Computed values

We ran r2SCAN+rVV10 on the (001) surface of SrBe11As2P6 in I-4m2 and found that its surface energy is 0.90 J/m².